Computed values

Within r2SCAN+rVV10, the band of the N-C stretch of CH2 bonded to C and N (mixed with the N-C stretch of CH3 bonded to N; one mode per cell) at the reacting site before the step O-H* + (O)2Hf(NEtMe)2* → (O)3Hf(NEtMe)* + HNEtMe (earlier: Hf(NEtMe)4 binds at O-H and loses NEtMe as HNEtMe, then the grafted group loses NEtMe as HNEtMe to another O-H) on a-SiO$_{2}$ with 4.1 surface OH sites per nm² (in-plane cell area of 1.5 nm²) (remark: one small patch, and a learned potential made the glass) is found to have an average length of the stretching bonds of 1.463 Å, a bond-parallel Cartesian force constant k$_{∥}$ between the two bonded atoms of 17.7 eV/Å² and a share of the assigned vibration in the band of 36 %.